Compound	Symmetry	Case	Theory	Remark	Result
BeO	P42/mnm	Li on Be's site, in the growth that favours it most	r2SCAN with HSE06 band edges	further charges may be stable	formation energy with Fermi level at valence band top (charge 0) 1.64 eV; formation energy with Fermi level at valence band top (charge -1) 3.58 eV
tetragonal AgKO	I4/mmm	oxygen monovacancy, growth conditions most conducive to defect formation	r2SCAN with HSE06 band edges	further charges may be stable	formation energy with Fermi level at valence band top (charge +1) 0.74 eV; formation energy with Fermi level at valence band top (charge 0) 1.45 eV